Crystal	Symmetry	Case	Functional	Remark	Ionization energy (IE) calculated with a semilocal XC functional [eV]	Semilocal EA [eV]
TlHo2(AsO4)3 (130)	Fddd	-	r2SCAN+rVV10	4f levels left out	8.27	5.29
Zn4Re2Te3O20 (0001)	P-3	-	r2SCAN+rVV10	-	9.35	8.42
TlAlS2 (thallium aluminum sulfide)	C2/c	(001) surface plane	r2SCAN+rVV10	-	5.91	3.74
(H3O)Cd(HCl)Cl2F (001)	C2/m	-	r2SCAN+rVV10	-	8.49	5.42